Computed values

With PBEsol (partly with r²SCAN force constants) + T-matrix and Boltzmann transport, we obtain for Sn at the Zn position (Sn_Zn) in zinc-blende ZnTe (uncharged, Sn shifted off its lattice site, akin to an interstitial next to a vacancy, 1E20 defects per cm³) (remark: the same calculation in r2SCAN missed its lab check) an average phonon-defect scattering rate at 0.5 THz due to the mass difference only of 0.020 ns⁻¹, an average phonon-defect scattering rate at 1 THz due to the mass difference only of 0.88 ns⁻¹, an average phonon-defect scattering rate at 1.5 THz due to the mass difference only of 12 ns⁻¹ and an average phonon-defect scattering rate at 2 THz due to the mass difference only of 7.2 ns⁻¹.

Calculations on Cr at the Zn position (Cr_Zn) in Ga1 In1 O4 Zn1 (R3m, No. 160) (ordered model, q = +2, spin moment 2 μB, without phonon-carrier scattering, n_def = 1×10²⁰ cm⁻³) with HSE06 (partly with r²SCAN force constants) + T-matrix and Boltzmann transport (remark: the same calculation in r2SCAN missed its lab check on dopants that give free carriers; leaves out scattering by the defect's spin or reorientation; the real, disordered material conducts heat much less well) yield an average phonon-defect scattering rate at 1.5 THz due to the mass difference only of 0.021 ns⁻¹.

Calculations on H at the Sb position (H_Sb) in zinc-blende GaSb (F-43m, No. 216) (uncharged, H shifted off its lattice site, akin to an interstitial next to a vacancy, 1E20 defects per cm³) with r²SCAN + T-matrix and Boltzmann transport (remark: this method missed its lab check; rough, as an atom is too loosely held to be harmonic) yield an average phonon-defect scattering rate at 0.5 THz due to the mass difference only of 0.052 ns⁻¹, an average phonon-defect scattering rate at 1 THz due to the mass difference only of 0.86 ns⁻¹, an average phonon-defect scattering rate at 1.5 THz due to the mass difference only of 7.2 ns⁻¹, an average phonon-defect scattering rate at 2 THz due to the mass difference only of 32 ns⁻¹ and an average phonon-defect scattering rate at 3 THz due to the mass difference only of 31 ns⁻¹.

Calculations on C at the Be position (C_Be) in wurtzite BeO (P63mc, No. 186) (1E20 defects/cm3 of charge -2, C shifted off its lattice site (interstitial-like, adjacent vacancy), phonon scattering by carriers not included) with r²SCAN + T-matrix and Boltzmann transport (remark: this method missed its lab check on dopants that give free carriers) yield an average phonon-defect scattering rate at 3 THz due to the mass difference only of 0.0054 ns⁻¹, an average phonon-defect scattering rate at 4 THz due to the mass difference only of 0.018 ns⁻¹, an average phonon-defect scattering rate at 6 THz due to the mass difference only of 0.10 ns⁻¹, an average phonon-defect scattering rate at 8 THz due to the mass difference only of 0.40 ns⁻¹, an average phonon-defect scattering rate at 12 THz due to the mass difference only of 3.3 ns⁻¹ and an average phonon-defect scattering rate at 16 THz due to the mass difference only of 3.6 ns⁻¹.

Calculations on C at the N position (C_N) in wurtzite InN (uncharged, spin moment 1 μB per defect, 1e20 defects per cm³) with HSE06 (partly with r²SCAN force constants) + T-matrix and Boltzmann transport (remark: the same calculation in r2SCAN missed its lab check; leaves out scattering by the defect's spin or reorientation; rough, as its electronic state depends on the k-points) yield an average phonon-defect scattering rate at 0.5 THz due to the mass difference only of 5.3e-06 ns⁻¹, an average phonon-defect scattering rate at 1 THz due to the mass difference only of 8.2e-05 ns⁻¹, an average phonon-defect scattering rate at 1.5 THz due to the mass difference only of 0.00040 ns⁻¹, an average phonon-defect scattering rate at 2 THz due to the mass difference only of 0.0013 ns⁻¹, an average phonon-defect scattering rate at 3 THz due to the mass difference only of 0.0097 ns⁻¹ and an average phonon-defect scattering rate at 4 THz due to the mass difference only of 0.0071 ns⁻¹.

With HSE06 (partly with r²SCAN force constants) + T-matrix and Boltzmann transport, we obtain for Nb at the In position (Nb_In) in cubic InAs (F-43m, No. 216) (charge state +1, 1 unpaired electron, free-carrier scattering neglected, defect concentration 1 × 10²⁰ cm⁻³) (remark: the same calculation in r2SCAN missed its lab check on dopants that give free carriers; leaves out scattering by the defect's spin or reorientation; from a small supercell, whose images affect the defect strongly) an average phonon-defect scattering rate at 0.5 THz due to the mass difference only of 0.0021 ns⁻¹, an average phonon-defect scattering rate at 1 THz due to the mass difference only of 0.052 ns⁻¹, an average phonon-defect scattering rate at 1.5 THz due to the mass difference only of 0.82 ns⁻¹ and an average phonon-defect scattering rate at 2 THz due to the mass difference only of 2.8 ns⁻¹.

With HSE06 (partly with r²SCAN force constants) + T-matrix and Boltzmann transport, we obtain for Ce at the Al position (Ce_Al) in wurtzite AlN (uncharged, spin moment 1 μB per defect, 1e20 defects per cm³) (remark: the same calculation in r2SCAN missed its lab check; leaves out scattering by the defect's spin or reorientation) an average phonon-defect scattering rate at 2 THz due to the mass difference only of 3.2 ns⁻¹, an average phonon-defect scattering rate at 3 THz due to the mass difference only of 35 ns⁻¹, an average phonon-defect scattering rate at 4 THz due to the mass difference only of 350 ns⁻¹, an average phonon-defect scattering rate at 6 THz due to the mass difference only of 110 ns⁻¹, an average phonon-defect scattering rate at 8 THz due to the mass difference only of 59 ns⁻¹ and an average phonon-defect scattering rate at 12 THz due to the mass difference only of 72 ns⁻¹.

With PBEsol (partly with r²SCAN force constants) + T-matrix and Boltzmann transport, we obtain for Fe on B's site in BN (F-43m) (charge -2, 3 unpaired electrons, no free-carrier scattering, 1e20 defects/cm³) (remark: the same calculation in r2SCAN missed its lab check on dopants that give free carriers; leaves out scattering by the defect's spin or reorientation; from a small supercell, whose images affect the defect strongly) an average phonon-defect scattering rate at 3 THz due to the mass difference only of 0.36 ns⁻¹, an average phonon-defect scattering rate at 4 THz due to the mass difference only of 1.4 ns⁻¹, an average phonon-defect scattering rate at 6 THz due to the mass difference only of 13 ns⁻¹, an average phonon-defect scattering rate at 8 THz due to the mass difference only of 130 ns⁻¹, an average phonon-defect scattering rate at 12 THz due to the mass difference only of 140 ns⁻¹ and an average phonon-defect scattering rate at 16 THz due to the mass difference only of 71 ns⁻¹.

With r²SCAN + T-matrix and Boltzmann transport, we obtain for Br at the O position (Br_O) in wurtzite ZnO (P63mc, No. 186) (defect charge +1, concentration 1e20 cm⁻³, carrier-phonon scattering not included) (remark: this method missed its lab check on dopants that give free carriers; the longest shear waves are probably too slow) an average phonon-defect scattering rate at 0.5 THz due to the mass difference only of 0.012 ns⁻¹ and an average phonon-defect scattering rate at 1 THz due to the mass difference only of 0.18 ns⁻¹.

Calculations on K on a lattice site (K_Si) in diamond cubic Si (1×10²⁰ cm⁻³ neutral defects, each with 1 unpaired electron and potassium relaxed off-center) with PBEsol (partly with r²SCAN force constants) + T-matrix and Boltzmann transport (remark: the same calculation in r2SCAN missed its lab check; leaves out scattering by the defect's spin or reorientation; from a small supercell, whose images affect the defect strongly; rough, as an atom is too loosely held to be harmonic; rough, as it relaxed to another structure than r2SCAN's; that move may be an artifact of one k-point; sensitive to a small gap between the defect's levels) yield an average phonon-defect scattering rate at 1 THz due to the mass difference only of 0.0051 ns⁻¹, an average phonon-defect scattering rate at 1.5 THz due to the mass difference only of 0.029 ns⁻¹, an average phonon-defect scattering rate at 2 THz due to the mass difference only of 0.11 ns⁻¹, an average phonon-defect scattering rate at 3 THz due to the mass difference only of 1.9 ns⁻¹, an average phonon-defect scattering rate at 4 THz due to the mass difference only of 7.9 ns⁻¹ and an average phonon-defect scattering rate at 6 THz due to the mass difference only of 6.1 ns⁻¹.

Calculations on N on O's site in bixbyite In2O3 (Ia-3) (charge -1, no free-carrier scattering, 1e20 defects/cm³) with PBEsol (partly with r²SCAN force constants) + T-matrix and Boltzmann transport (remark: the same calculation in r2SCAN missed its lab check on dopants that give free carriers) yield an average phonon-defect scattering rate at 0.5 THz due to the mass difference only of 5e-06 ns⁻¹, an average phonon-defect scattering rate at 1 THz due to the mass difference only of 7.6e-05 ns⁻¹, an average phonon-defect scattering rate at 1.5 THz due to the mass difference only of 0.00037 ns⁻¹, an average phonon-defect scattering rate at 2 THz due to the mass difference only of 0.0012 ns⁻¹, an average phonon-defect scattering rate at 3 THz due to the mass difference only of 0.0037 ns⁻¹ and an average phonon-defect scattering rate at 4 THz due to the mass difference only of 0.0047 ns⁻¹.

With r²SCAN + T-matrix and Boltzmann transport, we obtain for Si at the Zn position (Si_Zn) in sphalerite ZnSe (defect charge +2, concentration 1e20 cm⁻³, carrier-phonon scattering not included) (remark: this method missed its lab check on dopants that give free carriers) an average phonon-defect scattering rate at 0.5 THz due to the mass difference only of 0.0057 ns⁻¹, an average phonon-defect scattering rate at 1 THz due to the mass difference only of 0.12 ns⁻¹, an average phonon-defect scattering rate at 1.5 THz due to the mass difference only of 0.90 ns⁻¹, an average phonon-defect scattering rate at 2 THz due to the mass difference only of 6.0 ns⁻¹ and an average phonon-defect scattering rate at 3 THz due to the mass difference only of 40 ns⁻¹.

Calculations on Ta at the Al position (Ta_Al) in cubic AlAs (defect charge +2, concentration 1e20 cm⁻³, carrier-phonon scattering not included) with r²SCAN + T-matrix and Boltzmann transport (remark: this method missed its lab check on dopants that give free carriers) yield an average phonon-defect scattering rate at 0.5 THz due to the mass difference only of 0.073 ns⁻¹, an average phonon-defect scattering rate at 1 THz due to the mass difference only of 1.8 ns⁻¹, an average phonon-defect scattering rate at 1.5 THz due to the mass difference only of 26 ns⁻¹, an average phonon-defect scattering rate at 2 THz due to the mass difference only of 200 ns⁻¹, an average phonon-defect scattering rate at 3 THz due to the mass difference only of 47 ns⁻¹ and an average phonon-defect scattering rate at 4 THz due to the mass difference only of 42 ns⁻¹.